Computed values

1. TaMoS2Se2 (Pmc21), neutral S vacancy (next to 1 Mo and 2 Ta), 24-atom cell, from the pure elements: PET-MAD-S 1.6 (machine-learned potential) (remark: doubtful: it includes the strain energy of another functional's geometry) formation energy E_f 3.54 eV
2. ZnTlLiSe2 (C2/m), neutral antisite Zn on the Tl sublattice, 30-atom cell, chemical potentials of the pure elements: SOGGA (remark: doubtful: it includes the strain energy of another functional's geometry) formation energy E_f 1.42 eV
3. GaIn8Pt3 (Pm-3m), neutral Pt vacancy, 24-atom cell, chemical potentials of the pure elements: optB88-vdW (remark: doubtful: it includes the strain energy of another functional's geometry) formation energy E_f 1.58 eV
4. Sn2GaPd9 (I4mm), neutral Pd vacancy (site 4 of 6), 24-atom cell, chemical potentials of the pure elements: DFT (PBEsol) formation energy E_f 1.13 eV
5. CoTaSi (Pnma), neutral Ta vacancy, 24-atom cell, chemical potentials of the pure elements: DFT (r2SCAN) formation energy E_f 3.75 eV
6. Nb2Ti3C5 (R-3m), neutral C vacancy (site 1 of 3), 40-atom cell, from the pure elements: MACE-MPA-0 (machine-learned potential) formation energy E_f 0.56 eV
7. Hf3Se2, neutral Se vacancy in a sheet, 20-atom cell, Hf-rich: N12 formation energy E_f 1.33 eV
8. Al3PAsSb (P3m1), neutral As vacancy (site 1 of 2), 48-atom cell, chemical potentials of the pure elements: BEEF-vdW (remark: doubtful) formation energy E_f 3.86 eV
9. Zn9Ti2La (C2/m), neutral Zn vacancy (6-fold site), 36-atom cell, chemical potentials of the pure elements: optPBE-vdW (remark: doubtful: it includes the strain energy of another functional's geometry) formation energy E_f 0.82 eV
10. Sn3ZrS5Se3 (P3m1), neutral S vacancy (site 1 of 5), 36-atom cell, chemical potentials of the pure elements: rev-vdW-DF2 (remark: doubtful: it includes the strain energy of another functional's geometry) formation energy E_f 1.46 eV
11. PdBaP (P-6m2), neutral Ba vacancy, 24-atom cell, chemical potentials of the pure elements: DFT (r2SCAN) formation energy E_f 4.43 eV
12. Mo2Nb2S7Se (P3m1), neutral S vacancy (site 6 of 7), 36-atom cell, chemical potentials of the pure elements: TM (remark: doubtful: it includes the strain energy of another functional's geometry) formation energy E_f 3.52 eV